compound & space group & method & result & expt. \\
\hline
Ba₂ScPaO₆ & C2/m & DFT (r2SCAN) & ρ$_{calc}$ 6.88 g/cm³; cohesive energy 6.80 eV per atom & - \\
CsCo2F7 & P4/mmm & r2SCAN+U & ρ$_{calc}$ 4.17 g/cm³; energy relative to the most stable decomposition products 19 meV atom⁻¹ & - \\
cubic lead titanate & - & DFT (PBE) & ρ$_{calc}$ 8.06 g/cm³; energy relative to the most stable decomposition products 44 meV atom⁻¹; cohesive energy 5.79 eV per atom & PbTiO3 (P4mm): density 7.9 g/cm³ (single crystal) \\
LaPdGa$_{2}$ & No. 63 & DFT (r2SCAN) & ρ$_{calc}$ 7.88 g/cm³; energy relative to the most stable decomposition products 51 meV atom⁻¹; cohesive energy 4.23 eV per atom; total DOS at the Fermi energy 0.63 per eV per atom & - \\
Ti10Sn7 & P-31m & DFT (r2SCAN) & ρ$_{calc}$ 6.68 g/cm³; energy relative to the most stable decomposition products 2 meV atom⁻¹; cohesive energy 4.49 eV per atom; total DOS at the Fermi energy 0.63 per eV per atom & - \\
CsHgBO$_{3}$ & No. 15 & DFT (r2SCAN) & ρ$_{calc}$ 5.15 g/cm³; energy relative to the most stable decomposition products 92 meV atom⁻¹; cohesive energy 4.28 eV per atom & - \\
melanothallite (Cu$_{2}$OCl$_{2}$) & - & DFT (r2SCAN) & ρ$_{calc}$ 4.00 g/cm³ & density 4080 kg/m³ \\
RbNaCoO$_{3}$ & No. 63 & r2SCAN+U & ρ$_{calc}$ 4.22 g/cm³; energy relative to the most stable decomposition products 47 meV atom⁻¹ & - \\
Na$_{4}$Sr$_{2}$SnAs$_{4}$ & No. 185 & r2SCAN+rVV10 & ρ$_{calc}$ 3.70 g/cm³; energy relative to the most stable decomposition products 3 meV atom⁻¹; cohesive energy 3.01 eV per atom & - \\
CaDyScSe$_{4}$ & No. 10 & r2SCAN+rVV10 & ρ$_{calc}$ 4.97 g/cm³; energy relative to the most stable decomposition products 10 meV atom⁻¹ & - \\
rock-salt ytterbium monoxide & - & DFT (PBE) & ρ$_{calc}$ 11.23 g/cm³; energy relative to the most stable decomposition products -360 meV atom⁻¹; cohesive energy 5.24 eV per atom; total DOS at the Fermi energy 0.59 per eV per atom & - \\
trichloroisocyanuric acid (C$_{3}$O$_{3}$N$_{3}$Cl$_{3}$) & No. 8 & r2SCAN+D4 & ρ$_{calc}$ 2.00 g/cm³; energy relative to the most stable decomposition products 312 meV atom⁻¹ & - \\
Ba4Co2Ti2O11 & I4/mmm & DFT (r2SCAN) & ρ$_{calc}$ 6.14 g/cm³; cohesive energy 5.77 eV per atom & - \\
Nd$_{2}$MgMo$_{2}$O$_{10}$ & No. 14 & r2SCAN+rVV10 & ρ$_{calc}$ 5.92 g/cm³ & - \\
CaTi(BO3)2 & R-3 & r2SCAN+rVV10 & ρ$_{calc}$ 3.30 g/cm³; cohesive energy 6.77 eV per atom & - \\
IrTe$_{6}$Br$_{3}$ & No. 167 & r2SCAN+rVV10 & ρ$_{calc}$ 6.42 g/cm³; energy relative to the most stable decomposition products -34 meV atom⁻¹; cohesive energy 3.03 eV per atom & - \\